compound  system  theory  vacuum level (VL) shift due to the adsorbate, referenced to the adsorbate-free surface [eV]
hydroxylated monoclinic ZrO2(-111), with 4.5 bridging OH per nm²  intact adsorbed N2O, coverage 0.75 per nm²  r2SCAN on r2SCAN+rVV10 geometries  -0.13
hydroxylated monoclinic HfO₂ (1̄11) facet with 2.3 terminal OH and 2.3 μ-OH groups per nm²  intact adsorbed Mo(NtBu)2(NMe2)2, coverage 0.57 per nm²  r2SCAN on r2SCAN+rVV10 geometries  -0.71